Formula  System  Method  Remark  ¹¹⁵In quadrupolar coupling constant C_Q [MHz]
a-InGaZnO4 (cooling rate 270 K/ps)  In atom (bonded to 5 O at 2.06 to 2.27 Å), defect-free, quenched sample 5  LAK on r²SCAN geometries  such values missed their lab check, which had only other elements; a learned potential made the glass  -102